When Pb4SnSe2Te3 (Imm2) (+1.5% biaxial strain in the (010) plane) is calculated with DFT (r2SCAN), the volume is 33.2 Å³ per atom.
We ran PET-OMat-S (machine-learned potential) on trigonal CoNi4Ru2Si4 (cobalt nickel ruthenium silicide) (P3m1, no. 156) and found that its shear modulus (Hill average) is 42.66 GPa, its Young's modulus (Hill average) is 119.7 GPa, its elastic constant C11 is 298.6 GPa, its elastic constant C12 is 206.9 GPa, its elastic constant C13 is 139.9 GPa and its elastic constant C33 is 295.6 GPa.
When Sn3S2Se4 (P-3m1) (P-3m1 order with 17% unlike pairs) is calculated with MACE-MPA-0+D3(BJ) (machine-learned potential), the formation energy is -0.45 eV per atom.
When orthorhombic intermetallic Ta3W3Ti2 (Immm, no. 71) is calculated with MACE-MPA-0 (machine-learned potential), the shear modulus (Hill average) is 63.01 GPa, the Young's modulus (Hill average) is 171.0 GPa, the Poisson's ratio (Hill average) is 0.357, the longitudinal speed of sound in a polycrystal is 4.413 km/s, the transverse speed of sound in a polycrystal is 2.080 km/s and the elastic Debye temperature is 271.2 K.
We ran MACE-MPA-0 (machine-learned potential) on tetragonal MgCuZn2O4 (magnesium copper zinc oxide) (I-42m, no. 121) and found that its volume is 12.3 Å³ per atom.
When hexagonal intermetallic Pd2Au3AgIn3 (P-62m, no. 189) (pressurized to 10 GPa) is calculated with DFT (PBEsol), the density of states within about 0.2 eV of the Fermi level is 0.296 states/eV per atom.
When rhombohedral In3YGe4O14 (R-3m, no. 166) is calculated with hybrid DFT (HSE06), the density is 6.748 g/cm³, the mean distance to the nearest neighbour is 1.944 Å, the lattice constant a is 6.880 Å, the lattice constant c is 17.07 Å and the mean distance from the Y site to its 2 nearest neighbours is 2.217 Å.
We ran PET-OMat-S (machine-learned potential) on hexagonal iron diboride (FeB2) (P6/mmm, no. 191) and found that its shear modulus (Hill average) is 101.6 GPa, its Young's modulus (Hill average) is 260.5 GPa, its elastic constant C11 is 563.7 GPa, its elastic constant C12 is 261.2 GPa, its elastic constant C13 is 93.83 GPa and its elastic constant C33 is 168.3 GPa.